{"formula": "Se at the fcc Cu Σ5 (310)[001] symmetric tilt GB", "case": "substitutional at a Cu site 2.7 Å from the GB plane, one solute per 0.81 nm²", "xc": "DFT (r2SCAN)", "remark": "this method missed its lab check", "E_seg relative to a substitutional site in bulk Cu (negative if bound) [eV]": -0.23}